W6CoMn2Ni3 [P4mm]
functional: PET-OMat-S (machine-learned potential)
elastic tensor component C<sub>11</sub>: 435.5 GPa
elastic tensor component C<sub>12</sub>: 134.4 GPa
elastic tensor component C<sub>13</sub>: 179.2 GPa
elastic tensor component C<sub>33</sub>: 295.6 GPa
elastic tensor component C<sub>44</sub>: 108.5 GPa

Mg<sub>4</sub>Pt<sub>2</sub>GaPb [P-6m2, hexagonal]
functional: MACE-MPA-0 (machine-learned potential)
V/N: 19.6 Å^3/atom

Gd1 La6 Se8 [No. 225]
functional: HSE06 hybrid DFT
spin polarisation near the Fermi level: 7.62 %
isotropic shear modulus μ (Hill approximation): 35.32 GPa
polycrystalline Young's modulus (Hill): 89.36 GPa
elastic tensor component C<sub>11</sub>: 154.8 GPa
elastic tensor component C<sub>12</sub>: 17.69 GPa
elastic tensor component C<sub>44</sub>: 21.89 GPa

HfFe<sub>5</sub> [F-43m, cubic], ε<sub>biax</sub> = -1% in the (001) plane
functional: r2SCAN meta-GGA
magnetic moment: 1.95 μB/atom

CrFe2ZnN [P4/mmm]
functional: PBEsol+SOC
near-Fermi-level density of states (DOS, window half-width ≈ 0.2 eV): 0.931 states/eV per atom
largest on-site spin moment: 1.136 μB
maximum absolute m<sub>orb</sub> over all atomic sites: 0.017 μB

Ag2CeK2S4 [C2/m], -3% [001] uniaxial strain
functional: r2SCAN meta-GGA
lattice parameter a: 14.99 Å
lattice parameter b: 4.155 Å
unit-cell parameter c: 7.419 Å
crystal density: 4.296 g/cm³
average nearest-neighbor distance ⟨d<sub>NN</sub>⟩: 2.698 Å
smallest first-neighbour distance of cerium: 2.768 Å

Cd<sub>2</sub>NiC<sub>10</sub>N<sub>4</sub>O<sub>8</sub>H<sub>14</sub>Cl<sub>4</sub> [P-1, triclinic]
functional: DFT-LDA
largest on-site spin moment: 1.504 μB

K<sub>2</sub>HgSe<sub>2</sub> [C2/m, monoclinic]
functional: PBEsol+D3
remark: doubtful: it includes the strain energy of another functional's geometry
ΔE<sub>f</sub>: -0.81 eV per atom

Hf<sub>4</sub>SnSe<sub>8</sub>Te<sub>2</sub> [P3m1, trigonal]
functional: TM
remark: doubtful: it includes the strain energy of another functional's geometry
ΔE<sub>f</sub>: -1.08 eV per atom

CsCl3 [R-3m]
functional: DFT-LDA
computed minimum direct band gap: 2.909 eV

Ta<sub>2</sub>Nb<sub>2</sub>VN<sub>5</sub> [P-6m2, hexagonal], ε<sub>biax</sub> = +3% in the (0001) plane
functional: WC
near-Fermi-level density of states (DOS, window half-width ≈ 0.2 eV): 0.139 states/eV per atom

chalcopyrite AgInSe<sub>2</sub>
functional: DFT (PBEsol)
bulk modulus B<sub>0</sub>: 54 GPa
experimental value: bulk modulus 42 GPa (chalcopyrite)